Calculated properties

When monoclinic PtIr2N10H30Cl10 in C2/m is calculated with r2SCAN+rVV10, the H 1s PDOS per atom integrated over occupied states is 0.5, the normalized first moment of the occupied H 1s projected density of states about the VBM is -7.57 eV, the Cl 3p PDOS per atom integrated over occupied states is 5.5 and the normalized first moment of the occupied Cl 3p projected density of states about the VBM is -2.60 eV.